First-principles data

Formula, System, Functional, Remark, Result
a-GaO (atomic ratio Ga:O = 40:60), "N_O, mean value for the sites sampled", HSE06 hybrid DFT, this method missed its lab check; a learned potential made the glass, "vertical charge transition level above the VBM, charge 0 to -1 3.48 eV; energy separation from the vertical 0 → -1 level up to the conduction band edge 0.27 eV"
a-As–Se (6 at.% As and 94 at.% Se), -, r2SCAN with HSE06's shift, "a learned potential made the glass; this method failed a lab check: Tauc gap, between like materials", theoretical Tauc gap 1.449 eV
"a-Ge–Te–Se (23 at.% Ge, 20 at.% Te and 57 at.% Se)", -, r2SCAN with HSE06's shift, a learned potential made the glass, refractive index n at λ = 1550 nm 2.714
amorphous Si55Al36Zr9 oxide, -, r2SCAN+rVV10, a learned potential made the glass; this method failed its lab check; its conductivities tend to be low, harmonic Allen-Feldman heat conductivity at 300 K 0.872 W m⁻¹ K⁻¹; thermal diffusivity coefficient at 300 K 0.464 mm²/s
a-LaAlO (atomic ratio La:Al:O = 20:20:60), "Ta_La, mean value for the sites sampled", HSE06 hybrid DFT, this method failed its lab check; a learned potential made the glass, effective correlation energy U for charge state +1 0.34 eV; effective correlation energy U for charge state 0 0.49 eV
a-InGaZnO (atomic ratio In:Ga:Zn:O = 14.3:14.3:14.3:57.1), "Re_Ga, mean value for the sites sampled", HSE06 hybrid DFT, this method missed its lab check; a learned potential made the glass; often inside a band, "vertical charge transition level above the VBM, charge +3 to +2 2.77 eV; energy separation from the vertical +3 → +2 level up to the conduction band edge -0.08 eV"
"W–Y–Al–P metallic glass (51 at.% W, 20 at.% Y, 12 at.% Al and 17 at.% P)", -, r2SCAN meta-GGA, a learned potential made the glass; the alloy has partly unmixed, mass density (ρ) 10.7 g/cc
"amorphous indium hafnium aluminum tin oxide (Hf/(In+Hf+Al+Sn) = 0.18, Al/(In+Hf+Al+Sn) = 0.15, Sn/(In+Hf+Al+Sn) = 0.11)", -, r2SCAN with HSE06's shift, a learned potential made the glass, refractive index n at λ = 633 nm 2.024